Computed values

With r²SCAN, we obtain for the (01-12) surface of TaN (tantalum nitride) (space group P-6m2) (WC-type structure, 16.3 Å slab, relaxed in the 1×1 cell, cut between atomic planes 0.42 Å apart, with N outermost on one side and Ta on the other) (remark: r2SCAN probably overstates the clean faces' magnetism) a work function (on the side cut with N outermost) of 5.4 eV and a work function (on the side cut with Ta outermost) of 4.2 eV.

Calculations on an O atom (bonded to 1 In, 1 Ga and 1 Zn; 3.32 Å from the defect) at an O vacancy (charge 0; the missing O was bonded to 2 In and 2 Ga; nearest metals Ga at 1.8 Å, In at 1.9 Å, Ga at 2.4 Å, In at 2.6 Å and Ga at 3.4 Å) in amorphous InGaZnO4 of low density (5.53 g/cm³) with LAK on r²SCAN geometries (remark: such values missed their lab check; a learned potential made the glass) yield a quadrupole coupling C_Q of ¹⁷O of 4.90 MHz.